Computed values

r2SCAN predicts that PdNi2Hf2 (space group P4/mbm) has a formation energy of -0.59 eV per atom.

r2SCAN+rVV10 predicts that C12H18Cl2N2PdS (space group P-1) has a formation energy of -0.15 eV per atom.

r2SCAN predicts that Nb2Ti2Zr (space group P2/c) has a formation energy of 0.09 eV per atom.

r2SCAN gives RhRu2Ni2 (space group C2/m) a formation energy of 0.08 eV per atom.